[PBE] barium titanate (BaTiO3) (C2221, no. 20), neutral point defect v_O (site 5 of 5), 30-atom supercell, referenced to the pure elements: defect formation enthalpy ΔHf = 4.83 eV